Calculated properties

Formula & Space group & System & Functional & Remark & Result \\
\hline
(101)-oriented alpha-cristobalite SiO2 with 4.9 Q3 Si-OH surface sites per nm² & - & band of the bend of OH bonded to Hf and Si (one mode per cell) at the reacting site after the step Al-O-H* + HfCl4 → Al-O-HfCl3* + HCl (earlier: AlMe3 monomer binds at O-H and loses Me as CH4, then H2O replaces the grafted group's Me with OH, releasing CH4 (twice)), 1.6 nm² per periodic cell & r2SCAN+rVV10 & such values missed their lab check in r2SCAN+rVV10; the product may have lower forms & harmonic wavenumber 1171 cm-1; harmonic wavenumber with D in place of H 886 cm-1 \\
V_O+F near the SiO2/relaxed Si0.5Ge0.5(001) interface & - & within non-crystalline SiO2, 0.0 Å from interface no. 1 & HISS & one site in one model; shallow levels aren't counted; its depth differs with its charge & stable charge with the Fermi level at the VBM of Si0.5Ge0.5 1 e; stable charge with the Fermi level at the CBM of Si0.5Ge0.5 -1 e \\
polar Pca2₁ ZrO2 with cation-site fractions of 3.12% Y and 3.12% V & - & σ = 0, Zr30YVO64 SQS (one configuration), homogeneous P reversal through Pbcm, O anions traversing the metal planes & HSE06 on r2SCAN+rVV10 geometries & not checked against measurements & switching barrier 161.9 meV per formula unit \\
tetragonal (P42/nmc) Hf0.5Zr0.5O2:Al with Al at a cation-site fraction of 12.5% and compensating V_O at an O-site fraction of 3.12% & - & lattice-matched to the polar phase's (111) plane under +2% biaxial strain, own minimum-energy orientation, cation disorder from a single Hf14Zr14Al4O62 SQS & r2SCAN+rVV10 & this method missed its lab check; the tetragonal cell is distorted, and is tetragonal only on average & energy relative to the monoclinic film -33.0 meV per formula unit \\
initially adsorbate-free Al(111) slab with F added at an areal density of 21.8 nm⁻² & - & recoil ejection of AlF from the surface, outward-normal kick to the whole AlF group incl. shared ligands, 3 Al-Al, 5 Al-F and 1 F-Al bonds to the surface, Al 1.01 Å below the highest atom, 0.83 nm² cell, 0 K, single trajectory at 12.74 eV recoil & r2SCAN molecular dynamics & - & gain in potential energy (at 7.55 fs) 2.22 eV; gain in potential energy (at 16.08 fs) 3.92 eV; gain in potential energy (at 25.89 fs) 5.29 eV; gain in potential energy (at 37.77 fs) 5.89 eV; gain in potential energy (at 51.24 fs) 6.14 eV; gain in potential energy (at 67.04 fs) 6.37 eV \\
NiCl adsorbed on Si-terminated NiSi2(111) precovered with 15.6 Ni per nm² & - & slab cell with a surface area of 1.15 nm² & RPBE//rev-vdW-DF2 & the same calculation in rev-vdW-DF2 missed its lab check on clean surfaces & formation energy (against Ni(s), HCl(g) and H2(g)) -0.68 eV; change in adsorption energy from the clean surface (positive if weaker) 0.47 eV \\
nitrogen substituting for oxygen together with added hydrogen near the amorphous Al2O3/amorphous InGaZnO4 interface & - & within non-crystalline InGaZnO4, 0.2 Å from interface no. 1 & HISS & one site in one model; includes a wider rearrangement of the stack; its depth differs with its charge; the passivant doesn't stay bonded at the defect; not checked against measurements & binding energy (positive if bound) relative to a free H atom (charge +5 before and after) 3.64 eV; binding energy (positive if bound) relative to a free H atom (charge +4 before and after) 2.72 eV \\
BH3* → BH2* + H* on acac-precovered Rh(211) (1.7 acac/nm²) & - & 1.78 nm² cell, acac: acetylacetonate & RPBE//rev-vdW-DF2 & not checked against measurements; an adsorbed state may be short-lived & reaction energy (each species adsorbed separately) -0.32 eV \\
zircon-type ZrSiO4 & - & V_O–Y_Zr center, most favourable atomic arrangement for each defect charge & HSE & not checked against measurements & relaxation volume (charge +1, Fermi level at the valence band top) 7.9 Å³; relaxation volume (charge +1, Fermi level at the conduction band bottom) 12.4 Å³; slope of the formation energy with tensile biaxial strain in the (001) plane (charge +1, Fermi level at the valence band top) -111 meV/%; slope of the formation energy with tensile strain under uniaxial stress along [100] (charge +1, Fermi level at the valence band top, minimum over orientations) -109 meV/%; slope of the formation energy with tensile strain under uniaxial stress along [100] (charge +1, Fermi level at the valence band top, maximum over orientations) 3 meV/% \\
gaseous Al(allyl) & - & name: (allyl)aluminium & G0W0@ωB97X-D3(BJ)//ωB97X-D3(BJ) & - & binding energy of occupied level 1 (counted from the highest, with levels of like energy grouped) 8.2 eV \\
In-Ga-O in the amorphous phase (In:Ga at. ratio 2:1) & - & O atom (neighbours In at 2.12 Å (which has 6 O), In at 2.15 Å (3 O), In at 2.19 Å (6 O); 3.67 Å from the defect) at an O vacancy (charge 0; the missing O was bonded to 4 In; nearest metals In at 1.8 Å, In at 2.1 Å, In at 2.3 Å, In at 2.7 Å and Ga at 3.7 Å) & HSE06 ΔSCF on r2SCAN geometries & not checked against measurements; a learned potential made the glass & core-level O 1s binding-energy shift (relative to its element's mean in the defect-free film) -0.40 eV \\
LaF3(0001) & - & ligand transfer F* + HBr → Br* + HF, which hands Br to a top La atom (originally bonded to 9 F), 1.33 nm² cell & RPBE//r2SCAN+rVV10 & r2SCAN+rVV10 missed its lab check on barriers; a lower path may exist & activation barrier (from the adsorbed state) 0.18 eV; transition-state energy (relative to the separated reactants) 0.19 eV; reverse barrier (from the adsorbed products) 0.34 eV \\
protonolysis reaction Rh(OH)Cl2(g) + H2O(g) → Rh(OH)2Cl(g) + HCl(g) & - & - & ωB97X-D3(BJ) & a ground state's spin is unsure & Rh-Cl distance (reacting bond in the first reactant) 2.17 Å; Rh-Cl Mayer bond order (reacting bond in the first reactant) 1.04; Hirshfeld charge on the Rh in the first reactant 0.50 e \\
Si3Ge (P-4m2) with Sb on 0.521% of the Si sites (1.9×10²⁰ cm⁻³) & - & ordered alloy, periodic array of neutral dopants, site beside 2 Si and 2 Ge, at the undoped r2SCAN lattice, site symmetry mm2, no spin-orbit coupling & r²SCAN & not checked against measurements; another form is close in energy, and other methods may prefer it & number of free electrons per dopant 1 \\
NH2 adsorbed on (321)-oriented molybdenum after prior adsorption of 2.4 C₅H₅ groups per nm² & - & slab cell with a surface area of 1.67 nm² & optB88-vdW//rev-vdW-DF2 & the same calculation in rev-vdW-DF2 missed its lab check on clean surfaces; the layer rearranges into a lower form than its reference & formation energy (against NH3(g) and H2(g)) -1.44 eV \\
Mo48N12O40 in the amorphous state & - & amorphized by a melt-quench cycle & GGA-PBEsol & a learned potential made the glass & typical distance from N to the nearest N 3.02 Å; typical distance from N to the nearest O 2.63 Å; typical distance from N to the nearest Mo 1.99 Å; typical distance from O to the nearest O 2.55 Å; typical distance from O to the nearest Mo 2.01 Å; typical distance from Mo to the nearest Mo 2.58 Å \\
amorphous In-Ga-Zn-O (In:Ga:Zn = 1:4:1) & - & O atom (bonded to 1 In, 1 Ga and 1 Zn; 3.75 Å from the defect) at an O vacancy (charge 0; the missing O was bonded to 1 Ga and 2 Zn; nearest metals Zn at 1.5 Å, Ga at 1.7 Å, Zn at 1.9 Å, Ga at 3.2 Å and In at 3.6 Å) & r²SCAN & such values missed their lab check; a learned potential made the glass; includes a lasting rearrangement of the glass & quadrupole coupling C_Q of ¹⁷O 5.27 MHz; field-gradient asymmetry η 0.52 \\
C & Fd-3m & V_C–Be_C center, total magnetic moment 0 μB for q = 0 and 1 μB for q = -1 & HSE & such values missed their lab check & relaxation energy (charge 0, from the geometry of charge -1) 0.24 eV; Huang Rhys factor (charge 0, from the geometry of charge -1) 5.3; effective phonon energy (charge 0, along the 0/-1 configuration coordinate) 44 meV; relaxation energy (charge -1, from the geometry of charge 0) 0.18 eV; Huang Rhys factor (charge -1, from the geometry of charge 0) 3.5; effective phonon energy (charge -1, along the 0/-1 configuration coordinate) 51 meV \\
m-HfO2 & - & W_Hf–Sr_Hf center, charge +1, spin 1/2, about C1 symmetry, nucleus: Hf with 7 O at 1.97 to 2.56 Å, 2.08 Å from the atom with the most spin & HSE & this charge is never the stable one & net spin on the atom (in its Voronoi cell) -0.014 electrons; net s spin on the atom (in its PAW sphere) -0.001 electrons; net p spin on the atom (in its PAW sphere) -0.001 electrons; net d spin on the atom (in its PAW sphere) -0.013 electrons \\
In3AlAs4 & P-43m & Li_Al defect, atomically ordered alloy & HSE & a further charge may be stable & highest stable charge 0.00 e; lowest stable charge -2 e \\
pristine W(110) & - & S atom (bonded to 2 H, and to 2 W of the surface) of intact adsorbed H2S, surface coverage 0.88 nm⁻² & PBEsol ΔSCF on r2SCAN+rVV10 geometries & not checked against measurements; at best metastable, as a reacted form is lower & core-level S 2p3/2 binding-energy shift (relative to S bonded to 2 H in gaseous H2S, after adding the adsorbate-free surface's work function) -1.03 eV \\
TiN & Fm-3m & ordered alloy with Al on 1 of 8 Ti sites, neutral Ti7AlN8 cell of symmetry Fm-3m, in tension along [100], other stresses relaxed & GGA-PBEsol & - & true tensile stress (at 15% tensile strain) 34.5 GPa; true tensile stress (at 17.5% tensile strain) 33.9 GPa; true tensile stress (at 20% tensile strain) 32.7 GPa \\
α-quartz GeO2 & - & B_Ge defect, total magnetic moment 1 μB for q = 0 and 0 μB for q = -1 & HISS & this method missed its lab check & transition level above valence band (0/-1) 2.81 eV; transition level below conduction band (0/-1) 4.10 eV \\
uncoated wurtzite-phase ZnO (10-10) & - & ordered monolayer of the carboxylic acid C12H25NO2 (R-COOH → RCOO* + H*, R = 11-aminoundecyl, H* on a surface anion) & rev-vdW-DF2 & this kind of calculation missed its lab check & packing density with the lowest energy per molecule (out of 2.98, 3.98 and 4.47) 2.98 molecules/nm² \\
normal spinel MgAl2O4 & - & Zr_Al defect & DD-RSH-CAM & - & distance from the Zr atom to its nearest neighbour, O (charge +1) 2.05 Å; displacement of the Zr atom from the lattice site (charge +1) 0.00 Å; distance from the Zr atom to its nearest neighbour, O (charge 0) 2.08 Å; displacement of the Zr atom from the lattice site (charge 0) 0.00 Å; distance from the Zr atom to its nearest neighbour, O (charge -1) 2.17 Å; displacement of the Zr atom from the lattice site (charge -1) 0.07 Å \\
wurtzite AlN & P63mc & H_i–Hf_Al center, charge +1, spin 1/2, about Cs symmetry, nucleus: Al with 4 N at 1.88 to 1.90 Å, 4.06 Å from the atom with the most spin & r2SCAN on HSE06 geometries & this charge is never the stable one & quadrupole coupling eQVzz/h of ²⁷Al 3.06 MHz; net spin on the atom (in its Voronoi cell) 0.009 electrons \\
dissociation of adsorbed Al(CH3CH(CH2)CH3)2(Cp) into adsorbed Al(CH3CH(CH2)CH3)2 and adsorbed Cp on Al/Ru-terminated RuAl(110) & - & - & harmonic transition-state theory on RPBE//rev-vdW-DF2 & an adsorbate's ring lies on the surface, and has nearly left its metal & log10 of the forward rate constant in s⁻¹ (200 °C) 12.7; log10 of the forward rate constant in s⁻¹ (300 °C) 13.0; log10 of the forward rate constant in s⁻¹ (400 °C) 13.1 \\
amorphous phase of GeSe & - & reaction Ge-Ge + H2O → Ge-OH + H-Ge of one molecule with one Ge-Ge bond, reacting bond 2.59 Å, picked for a low TS and a low product, attacked Ge CN = 2 Se + 1 Ge, leaving Ge CN = 3 Se + 1 Ge, angles to the bond 107°/116°/122° & PBE0-D3(BJ) on r2SCAN+rVV10 geometries & a learned potential made the glass; the highest of 2 saddles & calculated gap of the cell at Γ (at the transition state) 1.94 eV \\
amorphous In-Ga-Zn-O (In:Ga:Zn = 2:1:3) & - & Ga atom (bonded to 4 O; 3.73 Å from the defect) at an O vacancy (charge 0; the missing O was bonded to 2 In and 2 Zn; nearest metals In at 1.6 Å, Zn at 1.8 Å, In at 2.3 Å, Zn at 2.5 Å and Zn at 3.4 Å) & r²SCAN & not checked against measurements; a learned potential made the glass; with the core hole its sign may differ & initial-state Ga 1s binding-energy shift (relative to its element's mean in the defect-free film) -0.05 eV; initial-state Ga 1s binding-energy shift (relative to the same atom without the defect) -0.27 eV \\
rutile SnO2 & - & Sc_Sn defect, charge +1, spin 1, about C2v symmetry, nucleus: Sn with 6 O at 2.01 to 2.18 Å, 2.18 Å from the atom with the most spin, mean of 2 alike & HSE & - & net spin on the atom (in its Voronoi cell) -0.006 electrons; net s spin on the atom (in its PAW sphere) -0.003 electrons; net p spin on the atom (in its PAW sphere) -0.006 electrons; net d spin on the atom (in its PAW sphere) -0.003 electrons; net f spin on the atom (in its PAW sphere) 0.001 electrons \\
second intermediate in the aqueous oxidation of the Ge-Ge bond of Ge(OH)2-Ge on an edge of a ten-atom cage cut from germanium and capped with H, as on a (100) face (a cluster model of germanium) by peracetic acid & - & 3 further explicit waters, etchant at 1 mol/L, multistep oxidation; at this point: adduct & ωB97M-V/SMD//B3LYP-D4 & - & Ge-Ge Wiberg bond order (bond to the leaving group) 0.92; intrinsic atomic orbital charge on the central Ge 0.88 e; intrinsic atomic orbital charge on the leaving Ge 0.03 e \\
fluorine-passivated Si(100)-2×1 surface with a single F on every dimer atom & - & C atom (in C4H10Al; bonded to 2 H, C and Al; one of 2 alike) of reacted AlEt3 (split into C4H10AlF (with F from the slab, on F) and C2H5 (on Si)), surface coverage 0.85 nm⁻² & HSE06 ΔSCF on r2SCAN+rVV10 geometries & its lab check passed, but had no case like this; other products may be lower & core-level C 1s binding energy (from the vacuum level of the adsorbate-free surface, calibrated to one measured line) 289.00 eV \\